- Ge3 Pt1 Y2 (Fmmm, orthorhombic): r²SCAN avg. Im ε_inter for λ from 800 to 2500 nm 17
- Ag1 Pd5 Sc2 (Pbam, orthorhombic): r²SCAN Sc 3d projected DOS at the Fermi level (states/eV per Sc atom) 0.31, Pd 4d projected DOS at the Fermi level (states/eV per Pd atom) 0.045, Ag 4d projected DOS at the Fermi level (states/eV per Ag atom) 0.011
- Cu1 Sc1 Zn1 (Amm2, orthorhombic): r²SCAN R at λ = 450 nm 46 %, R at λ = 550 nm 57 %, R at λ = 633 nm 62 %, R at λ = 650 nm 63 %
- Cr1 O9 P3 (P-6c2, hexagonal): r²SCAN+U formation energy relative to the convex hull 19 meV per atom, ρ_calc 2.72 g/cm^3
- Ac2 N6 Pa1 Pu1 (P2₁/c, monoclinic): r²SCAN number of electrons in occupied 5f states per Pa atom 1.7, protactinium 5f band centre (filled states only, valence band top at zero) -1.74 eV, number of electrons in occupied 6d states per Pu atom 1.8, plutonium 6d band centre (filled states only, valence band top at zero) -3.28 eV, number of electrons in occupied 5f states per Pu atom 5.0, plutonium 5f band centre (filled states only, valence band top at zero) -1.78 eV
- Bi3 La2 Sn3 (Pmmm, orthorhombic): r²SCAN+rVV10 ε2^inter(3 eV) 14, ε2^inter(5 eV) 6.1
- hexagonal CsNiF₃: HSE computed Eg 6.19 eV
- RhCuGa2 (Cmme): r²SCAN number of electrons in occupied 4d states per Rh atom 8.4, barycentre of the filled part of the Rh 4d band referenced to the Fermi energy -3.32 eV, number of electrons in occupied 3d states per Cu atom 9.7, barycentre of the filled part of the Cu 3d band referenced to the Fermi energy -3.80 eV, number of electrons in occupied 4s states per Ga atom 1.1, barycentre of the filled part of the Ga 4s band referenced to the Fermi energy -7.69 eV